Computed values

At the transition-state theory on rev-vdW-DF2//r2SCAN+rVV10 level, the reaction Al(iBu)3 → C12H26Al* + H* (by C-H scission; Al(iBu)3 = triisobutylaluminium) on clean W(110) (1.48 nm² cell, gas at 10 Pa) (remark: this method missed its lab check on sticking probabilities; with estimated vibrations) shows a Arrhenius activation energy of the reaction from the adsorbed state (250 °C) of 0.36 eV, a log10 of the rate constant of the reaction from the adsorbed state in s⁻¹ (250 °C) of 10.1, a log10 of the reverse rate constant in s⁻¹ (250 °C) of -0.7 and a log10 of the reaction probability per collision (250 °C) of 0.0.
According to r2SCAN ΔSCF, an O atom (of a hydroxyl; neighbours In at 2.14 Å (which has 6 O), In at 2.45 Å (6 O); H at 0.970 Å; 0.97 Å from the defect) at interstitial H (charge -1; as a hydroxyl; nearest metals Zn at 2.5 Å, In at 2.7 Å, Ga at 2.9 Å, In at 3.0 Å and In at 3.0 Å) in amorphous InGaZnO4 generated with a cooling rate of 270 K/ps (remark: a learned potential made the glass; it may ionize in a larger cell; metals trap two of the electrons, and in HSE06 such forms are almost never as stable as charge +1; without the cell's charged background, about 0.2 eV higher per unit of positive charge) has a core-level O 1s binding-energy shift (relative to its element's mean in the defect-free film) of 0.49 eV.